Computed values

We ran DD-RSH-CAM on interstitial H in TiAs2O7 in C2/c and found that its E_CBM - E(+1/0) is 1.85 eV.
When F on O's site in SnNb2O6 in C2/c (site 8f at 0.14 0.46 0.93) is calculated with r2SCAN with HSE06 band edges (remark: further charges may be stable), the E_CBM - E(+1/0) is 0.40 eV.
When a missing O atom in tetragonal zircon bismuth vanadate is calculated with DD-RSH-CAM (remark: further charges may be stable), the E_CBM - E(+1/0) is 0.19 eV.
We ran r2SCAN with HSE06 band edges on a Lu self-interstitial in Lu3B5O12 in Pmna and found that its E_CBM - E(0/−1) is 0.37 eV.
We ran r2SCAN with HSE06 band edges on a substitutional vanadium impurity at the Ge site in Sr5Ge2N6 in C2/c (remark: further charges may be stable) and found that its E_CBM - E(+1/0) is 0.23 eV.
When interstitial In in In2TiO5 in Pnma is calculated with r2SCAN with HSE06 band edges (remark: further charges may be stable), the E_CBM - E(+3/+1) is 0.17 eV.
When a substitutional vanadium impurity at the Li site in Li2CN2 (lithium cyanamide) in I4/mmm is calculated with DD-RSH-CAM, the E_CBM - E(+1/0) is 1.74 eV.
We ran r2SCAN with HSE06 band edges on a substitutional Fe impurity at the Zn site in Au2ZnF8 in P2_1/c and found that its E_CBM - E(+1/0) is 1.48 eV.
We ran r2SCAN with HSE06 band edges on Cl on O's site in Ga4SiO8 in C2/m (site 4i at 0.35 0 0.54) and found that its E_CBM - E(0/−1) is 0.42 eV.
When a missing O atom in Mo4ThRb4O16 in C2/c (8f site at (0.18, 0.29, 0.08)) is calculated with HSE06 hybrid DFT (remark: further charges may be stable), the E_CBM - E(+1/0) is 1.22 eV.
When Cl on O's site in In6WO12 in R-3 (site 18f at 0.02 0.18 0.88) is calculated with r2SCAN with HSE06 band edges (remark: further charges may be stable), the E_CBM - E(+1/0) is 0.06 eV.
When a substitutional Nb impurity at the Zr site in reidite (zirconium silicate) in I4_1/a is calculated with r2SCAN with HSE06 band edges, the E_CBM - E(0/−1) is 0.80 eV.
We ran r2SCAN with HSE06 band edges on a substitutional Fe impurity at the Sb site in SbO5As in P2_12_12_1 and found that its E_CBM - E(−1/−2) is 0.70 eV.
We ran r2SCAN with HSE06 band edges on a Nb antisite on the Sc site in Nb3Sc11O24 in P1 (Wyck. 1a, frac. coords. 0.18 0.36 0.88) (remark: further charges may be stable) and found that its E_CBM - E(+2/+1) is 0.92 eV.
We ran r2SCAN with HSE06 band edges on a W antisite on the La site in high-temperature WLa2O6 (at (0.16, 0.01, 0.51) on the 4b Wyckoff position) (remark: further charges may be stable) and found that its E_CBM - E(+3/+2) is 1.03 eV and its E_CBM - E(+2/+1) is 0.64 eV.
When interstitial In in Ba2In2O5 in Ima2 is calculated with r2SCAN with HSE06 band edges (remark: further charges may be stable), the E_CBM - E(+3/+1) is 0.48 eV.
When a substitutional Cl impurity at the O site in Nb2CaO4 in Pbcm (4d site at (0.49, 0.64, 0.25)) is calculated with r2SCAN with HSE06 band edges (remark: further charges may be stable), the E_CBM - E(0/−1) is 0.93 eV.
When a missing S atom in TiBa2S4 in Pnma (8d site (0.17, 0.51, 0.65)) is calculated with HSE06 hybrid DFT (remark: further charges may be stable; From another starting structure this defect rearranged the whole cell, so a lower form exists, its energies are upper limits, and its levels may be wrong), the E_CBM - E(+1/0) is 0.39 eV.
We ran DD-RSH-CAM on Si vacancy in Ti2Pt2SnSi in Pm (site 1a at 0.25 0 0.24) and found that its E_CBM - E(−3/−4) is 0.03 eV.
When a Ta antisite on the Li site in Ta2Li8O9 in P-1 (2i site at (0.29, 0.63, 0.05)) is calculated with r2SCAN with HSE06 band edges (remark: further charges may be stable), the E_CBM - E(−1/−2) is 0.17 eV.
When a Fe interstitial in 2H-molybdenum disulfide is calculated with HSE06 hybrid DFT (remark: this method failed its lab check on such levels), the E_CBM - E(+1/0) is 0.10 eV.
When interstitial Zr in Zr2WO4(PO4)2 in Pbcn is calculated with r2SCAN with HSE06 band edges (remark: further charges may be stable), the E_CBM - E(+3/+2) is 1.19 eV.
When Tb on Zn's site in ZnBe3Te4 in P-43m is calculated with r2SCAN with HSE06 band edges (remark: 4f levels left out), the E_CBM - E(0/−1) is 0.36 eV.
When a substitutional Co impurity at the Ca site in scheelite-type calcium selenate is calculated with r2SCAN with HSE06 band edges (remark: further charges may be stable), the E_CBM - E(−2/−3) is 0.27 eV.